Rh6SnPb (Cmmm) by SOGGA → density of states within about 0.4 eV of the Fermi level 1.092 states/eV per atom
Ag5Cu4(010) slab (Fmmm), 4.0 Å thick by PET-MAD-S 1.6 (machine-learned potential) → surface energy 1.25 J/m2
ZrTiTe4 (P2/m), Sn atom occupying a Ti lattice site (Sn_Ti), 1/4 substitution by DFT-LDA (remark: doubtful: it includes the strain energy of another functional's geometry) → substitution energy 2.31 eV
Pt3Pd2Zn4(10-11) slab (P-3m1), 10.1 Å thick by vdW-DF3-opt2 → work function 4.78 eV
TiFeP(10-10) slab (P-62m), 15.3 Å thick by DFT (PBEsol) → density of states within about 0.2 eV of the Fermi level 0.789 states/eV per atom, spin polarisation near the Fermi level -5.67 %, largest spin moment on one atom 2.012 μB
Fe2PtPdNi2 (P4/mmm) by r2SCAN+rVV10 → density of states within about 0.2 eV of the Fermi level 0.923 states/eV per atom, spin polarisation near the Fermi level -65.20 %, largest spin moment on one atom 3.178 μB
Ti4CoBi2 (I4/mcm), (101) surface, 10.9 Å film by r2SCAN meta-GGA → work function 3.75 eV
In3Sn3GaBi (Pmm2) by DFT-LDA → density of states within about 0.4 eV of the Fermi level 0.479 states/eV per atom